Computed values

DFT-r2SCAN run on ordered Ga₀.₅Al₀.₅N (space group Cm), +1.5% uniaxial strain along [100] finished: ΔE vs. the undeformed cell = 2.328 meV/atom, uniaxial stress σ (positive in tension) = 4.568 GPa